Calculated properties

| compound | case | functional | shortest bond from adsorbate C to surface Ru [Å] |
|---|---|---|---|
| HCHO adsorbed on Ru(0001)-(2×2)-O with 0.25 ML O in hcp hollows | coverage 0.99 per nm², intact | vdW-DF2 | 2.21 |